Calculated properties

pristine (100) surface of TiN, reaction [C3H7O]* + MoO2Cl2 → Cl* + [C3H7O]MoO2Cl at a full inhibitor layer of isopropanol (bound by iPrOH → C3H7O* + ½ H2; 5.0 per nm²), 1.78 nm² periodic slab, gas held at 10 Pa
functional: transition-state theory on r2SCAN+rVV10
remark: not checked against measurements; from a constrained structure, not a true saddle; the products lie above the transition state; the top may be a constrained point on the way into the layer; with estimated vibrations
decadic logarithm of the reaction probability per incident molecule at 400 °C: -6.0

a-HfO2 (6.7 OH/nm²), reaction O-[C4H12NSi]* + HfCp(OMe)3 → O-Hf(C5H5)(OMe)2* + [C4H12NSi]OMe (HfCp(OMe)3 = (cyclopentadienyl)trimethoxohafnium) at a full inhibitor layer of bis(dimethylamino)dimethylsilane (bound by SiMe2(NMe2)2 + H* → SiC4H12N* + C2H7N; 1.7 per nm²), 1.19 nm² periodic slab, gas held at 10 Pa
functional: transition-state theory on rev-vdW-DF2//r2SCAN+rVV10
remark: not checked against measurements; a higher saddle may lie on the way; no saddle was found; one patch of a glass that a learned potential made; the products lie above the transition state; with estimated vibrations
decadic logarithm of the reaction probability per incident molecule at 250 °C: -12.6

clean Mo(110) surface, reaction AlCl3 → AlCl* + Cl* + Cl* at a full inhibitor layer of (dimethylamino)trimethylsilane (bound by SiMe3(NMe2) → SiC5H14N* + ½ H2; 2.0 per nm²), less one molecule per cell,, 1.54 nm² periodic slab, gas held at 10 Pa
functional: transition-state theory on r2SCAN+rVV10
remark: not checked against measurements; an upper limit; with estimated vibrations
decadic logarithm of the reaction probability per incident molecule at 250 °C: 0.0

a-Al2O3 (7.2 OH/nm²), reaction [C2H5O]* + Mo(NtBu)2(NMe2)2 → NMe2* + [C2H5O]Mo(NtBu)2(NMe2) (Mo(NtBu)2(NMe2)2 = bis(tert-butylimido)bis(dimethylamido)molybdenum) at a full inhibitor layer of ethanol (bound by EtOH + OH* → C2H5O* + H2O; 5.4 per nm²), less one molecule per cell,, 1.11 nm² periodic slab, gas held at 10 Pa
functional: transition-state theory on HSE06-D3(BJ)//r2SCAN+rVV10
remark: not checked against measurements; from a constrained structure, not a true saddle; one patch of a glass that a learned potential made; the constraint may raise the top; the slab has a lower form; with estimated vibrations
decadic logarithm of the reaction probability per incident molecule at 250 °C: -19.5